Calculated properties

[PBEsol] perovskite (CaTiO3)_8 containing 1 substitutional Hf at Ti positions, unstressed (remark: not checked against measurements): relative energy ΔE referenced to 0.875 perovskite CaTiO3 and 0.125 perovskite CaHfO3 = 34.7 meV per formula unit